Calculated properties

- germanium vacancy close to the interface between SiO2 and Si0.5Ge0.5(001) strained to the Si lattice constant, 3.7 Å from interface 1 on the Si0.5Ge0.5 side, at a site with 1 Ge and 3 Si nearest neighbours: HISS (remark: one site in one model; the same calculation in HSE06 missed its lab check) ε(0/-1) − E_VBM, Si0.5Ge0.5 0.78 eV